Sc2GeN (space group P6_3/mmc, hexagonal) by r2SCAN, harmonic -> square root of the one-axis MSD of germanium atoms at 298 K calculated with the r²SCAN functional 0.113 Å